Calculations on a zirconium atom occupying a titanium lattice site in TiWCN in P3m1 (25% Zr-doped) with DFT (PBEsol) yield an a of 2.912 angstrom, a unit cell dimension c of 5.619 angstrom, an average distance from the dopant site to its 6 nearest neighbors of 2.259 angstrom and a ΔV_atom/V_atom of 2.857 %.
With DFT (r2SCAN), we obtain for a phosphorus atom occupying an oxygen lattice site in LiNbO2 in P6_3/mmc (substituted fraction x = 1/16) an a of 2.955 angstrom, a unit cell dimension c of 10.65 angstrom, an average distance from the dopant site to its 6 nearest neighbors of 2.324 angstrom and a ΔV_atom/V_atom of 5.683 %.
With DFT (PBEsol), we obtain for C substituting for As (next to 2 Ga and 2 In) in InGa3As3Sb in Cm (8.33% C) an a of 13.62 angstrom, a b-axis length of 4.088 angstrom, a unit cell dimension c of 7.133 angstrom, an average distance from the dopant site to its 4 nearest neighbors of 2.093 angstrom and a ΔV_atom/V_atom of -3.895 %.
Calculations on hexagonal La2O2S in P-3m1 with DFT (PBEsol) yield an a of 4.021 angstrom and a unit cell dimension c of 6.879 angstrom. In the lab, La2O2S (P-3m1) shows a = 4.052, c = 6.946 Å (hexagonal, powder, XRD Rietveld refinement).
With DFT (r2SCAN), we obtain for a cadmium atom occupying a gallium lattice site in Au2InGa2 in P6_3/mmc (8.33% Cd-doped) an a of 4.240 angstrom, a unit cell dimension c of 13.08 angstrom, an average distance from the dopant site to its 7 nearest neighbors of 2.861 angstrom and a ΔV_atom/V_atom of 0.763 %.
Calculations on AlNb2 in P63/mmc with DFT (PBEsol) yield an a of 4.633 angstrom and a unit cell dimension c of 5.421 angstrom.
Calculations on GaAs with DFT (r2SCAN) yield an a of 5.669 angstrom. Measurements on it find a = 5.653 Å (zincblende, table headed low temperature).
With DFT (PBE), we obtain for ordered Sc0.8In0.2N in C2/m an a of 10.66 angstrom, a b-axis length of 3.230 angstrom and a unit cell dimension c of 7.884 angstrom.
Calculations on a nitrogen atom occupying a carbon lattice site (3-fold site) in MoSiC2 in R3m (substituted fraction x = 1/14) with DFT (PBE) yield an a of 3.087 angstrom, a unit cell dimension c of 16.87 angstrom, an average distance from the dopant site to its 3 nearest neighbors of 1.845 angstrom and a ΔV_atom/V_atom of -0.886 %.
Calculations on Cl substituting for Se in Sn2S3Se in P2/m (1 in 4) with PBE+D3(BJ) yield an a of 6.440 angstrom, a b-axis length of 3.701 angstrom, an average distance from the dopant site to its 3 nearest neighbors of 2.759 angstrom and a ΔV_atom/V_atom of 0.436 %.
Calculations on ordered Sc2Se1.5Te1.5 in P1 with DFT (PBEsol) yield an a of 6.676 angstrom, a b-axis length of 6.676 angstrom and a unit cell dimension c of 6.953 angstrom.
Calculations on a chromium atom occupying a platinum lattice site in Cs2PtH6 in Fm-3m (substituted fraction x = 1/4) with DFT (PBEsol) yield an a of 8.848 angstrom, an average distance from the dopant site to its 6 nearest neighbors of 1.697 angstrom and a ΔV_atom/V_atom of -0.070 %.
With DFT (PBEsol), we obtain for a chlorine atom occupying a sulfur lattice site in pyrite-type CdS2 (6.25% Cl-doped) an a of 6.304 angstrom, a ⟨dNN⟩ at the dopant site of 2.638 angstrom and a ΔV_atom/V_atom of 0.845 %.
With r2SCAN+D3(BJ), we obtain for an arsenic atom occupying a sulfur lattice site in MoSTe in R3m (8.33% As-doped) an a of 3.368 angstrom, a unit cell dimension c of 19.22 angstrom, an average distance from the dopant site to its 3 nearest neighbors of 2.536 angstrom and a ΔV_atom/V_atom of -0.486 %.
Calculations on a hafnium atom occupying a lanthanum lattice site in LaAgO2 in R-3m (substituted fraction x = 1/7) with DFT (PBE) yield an a of 3.745 angstrom, a unit cell dimension c of 18.82 angstrom, an average distance from the dopant site to its 6 nearest neighbors of 2.127 angstrom and a ΔV_atom/V_atom of -3.324 %.
Calculations on rock salt LiBr with DFT (PBE) yield an a of 5.513 angstrom, a D_calc of 3.443 g cm⁻³, an average nearest-neighbor distance ⟨dNN⟩ of 2.756 angstrom and an average bond length from Br to its 6 closest atoms of 2.756 angstrom. In the lab, it shows a = 5.5 Å (rock-salt, powder X-ray diffraction) and a density of 3.464 g/cm³ (NaCl structure).
With PBE+D3(BJ), we obtain for an antimony atom occupying a sulfur lattice site (site 3 of 3) in ordered WS1.5Se0.5 in P-6m2 (substituted fraction x = 1/18) an a of 3.194 angstrom, a unit cell dimension c of 24.80 angstrom, an average distance from the dopant site to its 3 nearest neighbors of 2.762 angstrom and a ΔV_atom/V_atom of 1.457 %.
Calculations on P substituting for S (site 2 of 3) in Sb2STe2 in P3m1 (1 in 9) with PBE+D3(BJ) yield an a of 4.130 angstrom, a unit cell dimension c of 28.69 angstrom, an average distance from the dopant site to its 3 nearest neighbors of 2.685 angstrom and a ΔV_atom/V_atom of -1.018 %.
Calculations on Cd4Hg2S5Te in P1 with DFT (PBE) yield an a of 4.292 angstrom, a b-axis length of 7.001 angstrom and a unit cell dimension c of 11.37 angstrom.
Calculations on MgHgZnTe3 in Imm2 with DFT (PBEsol) yield an a of 4.470 angstrom, a b-axis length of 4.488 angstrom, a unit cell dimension c of 19.07 angstrom, a D_calc of 5.841 g cm⁻³, an average nearest-neighbor distance ⟨dNN⟩ of 2.720 angstrom and a minimum nearest-neighbour distance of 2.656 angstrom.
With DFT (PBE), we obtain for PtPdAu2 in P2/m an a of 4.957 angstrom, a b-axis length of 2.866 angstrom and a unit cell dimension c of 4.962 angstrom.
With DFT (PBEsol), we obtain for YSe in Immm an a of 4.018 angstrom, a b-axis length of 4.032 angstrom, a unit cell dimension c of 5.686 angstrom, a D_calc of 6.053 g cm⁻³, an average nearest-neighbor distance ⟨dNN⟩ of 2.843 angstrom and an average bond length from Se to its 6 closest atoms of 2.845 angstrom.
Calculations on tetragonal LaC2 in I4/mmm with DFT (PBE) yield an a of 3.951 angstrom, a unit cell dimension c of 6.573 angstrom, a D_calc of 5.275 g cm⁻³, an average nearest-neighbor distance ⟨dNN⟩ of 1.744 angstrom and a minimum nearest-neighbour distance of 1.298 angstrom. Measurements on LaC2 (I4/mmm) find a = 3.934, c = 6.572 Å (CaC2 type, 297 K, neutron diffraction) and a density of 5.29 g/cm³ (tetragonal, 298 K).
With r2SCAN+D3(BJ), we obtain for As substituting for S in Mo2SSe3 in P3m1 (1 in 4) an a of 3.288 angstrom, a unit cell dimension c of 12.67 angstrom, an average distance from the dopant site to its 3 nearest neighbors of 2.521 angstrom and a ΔV_atom/V_atom of -0.180 %.